DFT results

- HgCo2O4 (Fd-3m): r2SCAN+U crystal density 8.50 g cm⁻³, signed distance to the hull of all other phases (positive above) 54 meV atom⁻¹
- calcium selenide CaSe₂ (Pa3̄): DFT (r2SCAN) crystal density 3.87 g cm⁻³, signed distance to the hull of all other phases (positive above) 88 meV atom⁻¹, E_coh 3.84 eV per atom
- ZnGaGeN3 (C222): DFT (r2SCAN) crystal density 6.11 g cm⁻³, signed distance to the hull of all other phases (positive above) 30 meV atom⁻¹, E_coh 4.17 eV per atom
- Ba3Sc2Ir2O12 (Pn-3m): DFT (r2SCAN) crystal density 6.80 g cm⁻³, signed distance to the hull of all other phases (positive above) 29 meV atom⁻¹, E_coh 5.68 eV per atom